Calculated properties

With HSE06 hybrid DFT, we obtain for the point defect Pt_Zr in monoclinic ZrO2 a nearest-neighbour distance dNN of Pt (neighbour: O), charge +2 of 1.91 Å, a platinum displacement from the lattice site in the +2 charge state of 0.08 Å, a nearest-neighbour distance dNN of Pt (neighbour: O), charge +1 of 1.93 Å, a platinum displacement from the lattice site in the +1 charge state of 0.33 Å, a nearest-neighbour distance dNN of Pt (neighbour: O), charge 0 of 1.96 Å and a platinum displacement from the lattice site in the 0 charge state of 0.30 Å.
Calculations on the point defect Pt_i in MgO (Fm-3m) with DD-RSH-CAM (remark: the guest may have taken a host atom's site) yield a nearest-neighbour distance dNN of Pt (neighbour: O), charge +4 of 1.96 Å.
Calculations on the point defect Pt_Si in sinoite (Si2ON2) with DD-RSH-CAM yield a nearest-neighbour distance dNN of Pt (neighbour: O), charge +2 of 1.80 Å, a platinum displacement from the lattice site in the +2 charge state of 0.20 Å, a nearest-neighbour distance dNN of Pt (neighbour: O), charge +1 of 1.87 Å, a platinum displacement from the lattice site in the +1 charge state of 0.28 Å, a nearest-neighbour distance dNN of Pt (neighbour: O), charge 0 of 1.93 Å and a platinum displacement from the lattice site in the 0 charge state of 0.37 Å.